Calculated properties

bare Cu(111) surface, reaction [CH3O3S]* + Hf(NMe2)4 → NMe2* + [CH3O3S]Hf(NMe2)3* (Hf(NMe2)4 = tetrakis(dimethylamido)hafnium) at a full inhibitor layer of methanesulfonic acid (bound by MeSO3H → CH3SO3* + ½ H2; 5.4 per nm²), 1.48 nm² periodic slab model by r2SCAN+rVV10 (remark: not checked against measurements; a surface atom is drawn up, over an unknown barrier; includes a rearrangement of the surface; the reference layer relaxed to a lower form) → reaction energy with the products still adsorbed, referenced to the separated reactants -0.19 eV
gaseous StBu, name: tert-butanethiyl radical by ωB97M-V without VV10//ωB97X-D3(BJ) → total dipole moment 1.82 D
O vacancy in the vicinity of the a-InGaZnO4/a-HfO2 interface, layer: amorphous HfO2, distance from interface 1: 0.0 Å, bonded atoms: 2 Hf + 1 In + 1 Zn by r²SCAN (remark: one site in one model; one charge is only metastable; includes a wider rearrangement of the stack; not converged with the cell's size; a lower structure may be missing; the same calculation in HSE06 missed its lab check) → defect level (+2/+1) above EV of a-InGaZnO4 4.11 eV, defect level (+2/0) above EV of a-InGaZnO4 2.54 eV
Ca-doped tetragonal (P42/nmc) HfO2 with Ca on 3.12% of cation sites and compensating vacancies on 1.56% of O sites, epitaxially strained to the (111) plane of the polar phase at -3% biaxial strain, in its own lowest-energy orientation, single Hf31CaO63 SQS by LDA (remark: not checked against measurements; the tetragonal cell is distorted, and is tetragonal only on average) → average high-frequency dielectric constant ε∞ 4.96
V_O in amorphous In-Ga-Zn-O (In:Ga:Zn = 2:3:1 at. ratio), averaged over 10 sites whose O site has 1 In and 2 Ga neighbours by HSE (remark: a learned potential made the glass; not checked against measurements; the RPA puts such levels lower in energy; some of its traps are shallow in r2SCAN, and may ionise in a larger cell) → (2+/0) thermodynamic transition level below the conduction band edge 0.04 eV, energy of the conduction band minimum relative to the (+2/0) transition level, after any downhill hop at each charge -0.10 eV, E_CBM − E(+2/0) with both charge states at the same site 0.11 eV
amorphous In-Ga-Zn oxide (In:Ga:Zn = 1:1:2), Zn atom (bonded to 4 O; 2.91 Å from the defect) at an O vacancy (charge 0; the missing O was bonded to 1 In, 1 Ga and 2 Zn; nearest metals Zn at 1.8 Å, Ga at 2.1 Å, In at 2.5 Å, Zn at 2.6 Å and Zn at 2.9 Å) by r²SCAN (remark: such values missed their lab check; a learned potential made the glass) → C_Q(⁶⁷Zn) 24.0 MHz, asymmetry parameter η of the electric field gradient tensor 0.21
amorphous InGaZnO4, Ga atom (bonded to 5 O; 3.67 Å from the defect) at an O vacancy (charge 0; the missing O was bonded to 2 Ga and 1 Zn; nearest metals Ga at 1.6 Å, Zn at 1.6 Å, Ga at 1.7 Å, Zn at 3.1 Å and In at 3.3 Å) by r²SCAN (remark: not checked against measurements; a learned potential made the glass; with the core hole its sign may differ) → initial-state Ga 1s core-level shift (CLS) from the mean Ga binding energy in the defect-free film 0.43 eV, initial-state Ga 1s core-level shift (CLS) from the same atom's binding energy in the pristine structure 0.03 eV
(0001) surface of fluorinated α-Al2O3, 15.3 F atoms/nm², ligand transfer F* + BCl3 → Cl* + BFCl2, which hands Cl to a top Al atom (originally bonded to 3 O and 3 F), in-plane supercell area: 1.37 nm2 by r2SCAN+rVV10 (remark: not checked against measurements; a surface atom is also pulled from its site) → reaction energy to the adsorbed products, referenced to the separated reactants, excluding desorption 1.79 eV